DFT results

PBE0-D3(BJ)//ωB97X-D3(BJ) run on intermediate of the gas-phase oxidative addition Ru(dmbd)(CO)2 + H2 → RuH2(dmbd)(CO)2, singlet, with both the old and the new bonds; dmbd: 2,3-dimethylbutadiene (remark: not checked against measurements) finished: enthalpy at 298 K relative to the separated reactants = -75.4 kJ/mol
ωB97M-V//ωB97X-D3(BJ) run on complex between the products MoOClF₃ and HF of the gas-phase MoOF₄ + HCl protolysis, singlet state (remark: not checked against measurements) finished: enthalpy at 298 K relative to the separated reactants = -8.2 kJ/mol
r2SCAN-D4//ωB97X-D3(BJ) run on the reactant complex of the gas-phase reaction HfI4 + Si(NH2)(OSiH3)3 → Hf(NH2)I3 + SiI(OSiH3)3, singlet; second reactant: a molecular model of an amino group on oxide; surface modeled: silicon oxynitride (remark: not checked against measurements) finished: enthalpy at 298 K relative to the separated reactants = -96.9 kJ/mol
r2SCAN-D4//ωB97X-D3(BJ) run on reactant complex of the gas-phase reaction HfCp2Cl2 + SiH(OSiH3)3 → HfHCp2Cl + SiCl(OSiH3)3, singlet; second reactant: a molecular model of a hydride; surface modeled: silica (remark: not checked against measurements) finished: enthalpy at 298 K relative to the separated reactants = -23.0 kJ/mol
ωB97M-V//ωB97X-D3(BJ) run on pre-reaction complex of the gas-phase oxidative addition RhCl(CO) + HI → RhHClI(CO), triplet state (remark: not checked against measurements) finished: enthalpy at 298 K relative to the separated reactants = -44.8 kJ/mol
ωB97M-V//ωB97X-D3(BJ) run on intermediate in the gas-phase formation of SiHBr₃ and AlH₂Br from SiBr₄ and AlH₃ via ligand exchange, 2S+1 = 1, both reactant-side and product-side bonds present (remark: not checked against measurements) finished: enthalpy at 298 K relative to the separated reactants = 4.1 kJ/mol
PBE0-D3(BJ)//ωB97X-D3(BJ) run on reactant complex of the gas-phase ligand exchange WH2Cp2 + AlCl3 → WHCp2Cl + AlHCl2, singlet state (remark: not checked against measurements) finished: enthalpy at 298 K relative to the separated reactants = -155.7 kJ/mol
ωB97M-V//ωB97X-D3(BJ) run on initial complex formed between IrF₆ and CH₃OH in the gas phase before protolytic cleavage to Ir(CH₃O)F₅ and HF, quartet state (remark: not checked against measurements; strong spin-orbit coupling is left out) finished: enthalpy at 298 K relative to the separated reactants = -31.8 kJ/mol
r2SCAN-D4//ωB97X-D3(BJ) run on complex between the products Pt(CH₂CHCH₂)(HCOO) and CH₃CHCH₂ of the gas-phase Pt(CH₂CHCH₂)₂ + HCOOH protolysis, singlet state (remark: not checked against measurements) finished: enthalpy at 298 K relative to the separated reactants = -71.0 kJ/mol
r2SCAN-D4//ωB97X-D3(BJ) run on product complex of the gas-phase silylation Cu(Me-amd) + Si2H6 → Cu(SiH3) + SiH3N(C(CH3)(NCH3))(CH3), singlet; Me-amd: N,N'-dimethylacetamidinate (remark: not checked against measurements) finished: enthalpy at 298 K relative to the separated reactants = -206.8 kJ/mol
ωB97M-V//ωB97X-D3(BJ) run on post-abstraction complex for InF₃ + CH₃ → InF₂ + CH₃F (gas phase), in the doublet electronic state (remark: not checked against measurements) finished: enthalpy at 298 K relative to the separated reactants = -85.2 kJ/mol
ωB97M-V//ωB97X-D3(BJ) run on oxidative-addition intermediate for PtCl₂(CO)(g) + SiH₄(g) → PtH(SiH₃)Cl₂(CO)(g), 2S+1 = 1, both reactant-side and product-side bonds present (remark: not checked against measurements) finished: enthalpy at 298 K relative to the separated reactants = -99.2 kJ/mol
PBE0-D3(BJ)//ωB97X-D3(BJ) run on reactant complex of the gas-phase reaction HfCp2Cl2 + C6H5OH → Hf(OC6H5)CpCl2 + CpH, singlet; second reactant: a molecular model of a phenolic hydroxyl; surface modeled: an oxidised carbon mask, or a resist (remark: not checked against measurements) finished: enthalpy at 298 K relative to the separated reactants = -35.5 kJ/mol
PW6B95-D3(BJ)//ωB97X-D3(BJ) run on entrance-channel complex of the gas-phase WO₂Cl₂ + AlI₃ → WO₂ClI + AlClI₂ exchange reaction, singlet state (remark: not checked against measurements) finished: enthalpy at 298 K relative to the separated reactants = -108.7 kJ/mol
PBE0-D3(BJ)//ωB97X-D3(BJ) (ωB97X-V for some structures) run on pre-reaction complex of the gas-phase oxidative addition Ru(C₆H₆) + SiH₂Cl₂ → RuH(SiHCl₂)(C₆H₆), triplet state (remark: not checked against measurements) finished: enthalpy at 298 K relative to the separated reactants = -14.1 kJ/mol
r2SCAN-D4//ωB97X-D3(BJ) run on post-reaction complex of the ligand exchange Ga(C₂H₅)₃ + BH₃ → GaH(C₂H₅)₂ + BH₂CH₂CH₃ in the gas phase, singlet state (remark: not checked against measurements) finished: enthalpy at 298 K relative to the separated reactants = -164.9 kJ/mol
ωB97M-V//ωB97X-D3(BJ) run on reactant complex of the gas-phase reaction CoCp(CO) + Si(OH)(NH2)3 → CoH(OSi(NH2)3)Cp(CO), triplet; second reactant: a molecular model of a silanol on nitride; surface modeled: silicon nitride (remark: not checked against measurements) finished: enthalpy at 298 K relative to the separated reactants = -64.3 kJ/mol
PW6B95-D3(BJ)//ωB97X-D3(BJ) run on initial complex formed between BBr₃ and HCOOH in the gas phase before protolytic cleavage to BBr₂OCHO and HBr, singlet state (remark: not checked against measurements) finished: enthalpy at 298 K relative to the separated reactants = -41.5 kJ/mol
ωB97M-V//ωB97X-D3(BJ) run on post-reaction complex for the gas-phase silyl transfer MoBr₄ + Si₂H₆ → Mo(SiH₃)Br₃ + SiH₃Br, triplet state (remark: not checked against measurements) finished: enthalpy at 298 K relative to the separated reactants = -26.5 kJ/mol
PBE0-D3(BJ)//ωB97X-D3(BJ) run on reactant complex of the gas-phase ligand exchange WO2Cl2 + SiH3N(CH3)2 → WO2(N(CH3)2)Cl + SiH3Cl, singlet state (remark: not checked against measurements) finished: enthalpy at 298 K relative to the separated reactants = -69.6 kJ/mol
PBE0-D3(BJ)//ωB97X-D3(BJ) run on reactant complex of the gas-phase ligand exchange RhCp(CO)2 + AlCl3 → RhCl(CO)2 + AlCpCl2, singlet state (remark: not checked against measurements) finished: enthalpy at 298 K relative to the separated reactants = -108.4 kJ/mol
PBE0-D3(BJ)//ωB97X-D3(BJ) (ωB97X-V for some structures) run on post-reaction complex of the ligand exchange RuF₅ + AlH₃ → RuHF₄ + AlH₂F in the gas phase, quartet state (remark: not checked against measurements; a structure keeps a stray imaginary mode) finished: enthalpy at 298 K relative to the separated reactants = -427.6 kJ/mol
PBE0-D3(BJ)//ωB97X-D3(BJ) run on intermediate of the gas-phase ligand exchange Ti(N(CH3)2)4 + BH3 → TiH(N(CH3)2)3 + BH2N(CH3)2, 2S+1 = 1, both reactant-side and product-side bonds present (remark: not checked against measurements) finished: enthalpy at 298 K relative to the separated reactants = -191.1 kJ/mol
ωB97M-V//ωB97X-D3(BJ) run on intermediate of the gas-phase silylation Rh(EtCp)(chd) + SiH4 → Rh(SiH3)(chd) + EtCpH, singlet, whose only reacting bonds are the old Rh-C and the new Rh-Si; EtCpH: 1-ethylcyclopentadiene, chd: 1,3-cyclohexadiene (remark: not checked against measurements) finished: enthalpy at 298 K relative to the separated reactants = -22.3 kJ/mol